single Ti atom adsorbed on the Cu(110) surface at a biaxial tensile strain of 1.5% by PBEsol (remark: the same calculation in r2SCAN+rVV10 missed its lab check on metal adatoms; the adatom is metastable, as it's lower once it enters or rearranges the surface) -> Ead, free-atom reference (negative for exothermic adsorption) -4.674 eV
single Sn adatom supported on a WS2 monolayer sheet by PBEsol (remark: the same calculation in r2SCAN+rVV10 missed its lab check on metal adatoms) -> Ead, free-atom reference (negative for exothermic adsorption) -1.022 eV
Zr₁ on the siloxane-bridged α-quartz SiO2(0001) surface by rev-vdW-DF2 (remark: the same calculation in r2SCAN+rVV10 missed its lab check on metal adatoms) -> Ead, free-atom reference (negative for exothermic adsorption) -0.464 eV
a single Os adatom on monolayer 1T-HfS2 by r²SCAN+rVV10 (remark: this method missed its lab check on metal adatoms) -> Ead, free-atom reference (negative for exothermic adsorption) -4.958 eV
single Al atom adsorbed on Ta(110) at a biaxial strain of −3% by r²SCAN+rVV10 (remark: this method missed its lab check on metal adatoms) -> Ead, free-atom reference (negative for exothermic adsorption) -3.986 eV
a single Sb adatom on monolayer 1T-PtSe2 by rev-vdW-DF2 (remark: not checked against measurements) -> Ead, free-atom reference (negative for exothermic adsorption) -1.346 eV
lone Cl ad-atom on Ag(110) by PBEsol (remark: not checked against measurements) -> Ead, free-atom reference (negative for exothermic adsorption) -3.365 eV
lone chlorine adatom on a hexagonal BN monolayer by PBEsol (remark: not checked against measurements) -> Ead, free-atom reference (negative for exothermic adsorption) -0.672 eV
a single Zn adatom on bare ZrN(100) by RPBE (remark: the same calculation in r2SCAN+rVV10 missed its lab check on metal adatoms; the program warned about an electronic state) -> Ead, free-atom reference (negative for exothermic adsorption) -0.141 eV
individual magnesium adatom on the surface of monolayer 1T-ZrS2 by r²SCAN+rVV10 (remark: this method missed its lab check on metal adatoms; may depend on the cell and k-mesh) -> Ead, free-atom reference (negative for exothermic adsorption) -2.043 eV
individual fluorine adatom on the surface of monolayer 1T-SnS2 by r²SCAN+rVV10 (remark: not checked against measurements) -> Ead, free-atom reference (negative for exothermic adsorption) -1.441 eV
single Zn adatom on TiN(111) with 1 ML of F occupying the sites of the next N layer by rev-vdW-DF2 (remark: the same calculation in r2SCAN+rVV10 missed its lab check on metal adatoms; an idealized termination) -> Ead, free-atom reference (negative for exothermic adsorption) -0.103 eV
lone Na ad-atom on Ru(0001) by PBEsol (remark: the same calculation in r2SCAN+rVV10 missed its lab check on metal adatoms) -> Ead, free-atom reference (negative for exothermic adsorption) -2.523 eV
Zn adatom on clean wz-ZnO(10-10), single-adatom limit by PBEsol (remark: the same calculation in r2SCAN+rVV10 missed its lab check on metal adatoms) -> Ead, free-atom reference (negative for exothermic adsorption) -0.906 eV
Co monomer on a monolayer of Cu strained pseudomorphically to Rh(111) by PBEsol (remark: the same calculation in r2SCAN+rVV10 missed its lab check on metal adatoms; the added element's arrangement is assumed) -> Ead, free-atom reference (negative for exothermic adsorption) -3.627 eV
single Ir adatom supported on a WSe2 monolayer sheet by HSE06+D3(BJ)//r²SCAN+rVV10 (remark: the same calculation in r2SCAN+rVV10 missed its lab check on metal adatoms) -> Ead, free-atom reference (negative for exothermic adsorption) -2.549 eV